{"formula": "Zr2TiSi2", "sg": "P4/mbm", "case": "(100) surface, 13.6 Å film", "xc": "r²SCAN", "work function [eV]": 3.45}
{"formula": "cubic AgPd₇", "sg": "#225", "xc": "r²SCAN", "DOS near EF (about ±0.4 eV) [states/eV per atom]": 1.319}
{"formula": "orthorhombic Bi₃Mg₈Pt₂", "sg": "#65", "case": "(110) surface, 15.3-Å-thick slab", "xc": "HLE17", "DOS near EF (about ±0.2 eV) [states/eV per atom]": 0.392}
{"formula": "tetragonal Al₂BaSi₂", "sg": "#139", "case": "(101) surface, 16.0-Å-thick slab", "xc": "PBEsol", "surface formation energy [J/m^2]": 0.81}
{"formula": "trigonal Hg₅Te₆Zn", "sg": "#156", "case": "substitutional indium on the mercury site (In_Hg) (site 3 of 5), 1/15 substitution", "xc": "r²SCAN", "a-axis length [Å]": 4.638, "c-axis lattice parameter [Å]": 22.32, "mean distance between the dopant and its 4 nearest neighbours [Å]": 2.834, "volumetric strain based on volume per atom [%]": 0.937}
{"formula": "hexagonal BiC₂SnY₄", "sg": "#187", "case": "(11-20) surface, 7.2-Å-thick slab", "xc": "r2SCAN+D3(BJ)-ATM", "DOS near EF (about ±0.2 eV) [states/eV per atom]": 0.303}
{"formula": "Li2BaSiTe4", "sg": "I-42m", "case": "Sb substituting for Te, 1 in 16", "xc": "SCAN0", "calculated HOMO-LUMO energy gap ΔEHL [eV]": 1.587, "total spin magnetic moment of the cell [Bohr magnetons]": 1, "largest local magnetic moment (spin contribution) [Bohr magnetons]": 0.446}
{"formula": "Na2SeS", "sg": "P63mc", "xc": "HSE06", "E_f [eV/atom]": -0.91}